{"compound": "NCH2CH2N* on Al/Ni-terminated NiAl(110)", "method": "rev-vdW-DF2", "nearest-neighbour N_ads–Al_surf distance [Å]": 1.91, "nearest-neighbour N_ads–Ni_surf distance [Å]": 1.98, "intra-adsorbate N–C bond length [Å]": 1.48, "max. C-H bond length (adsorbate) [Å]": 1.11, "C–C bond distance in the adsorbate [Å]": 1.53}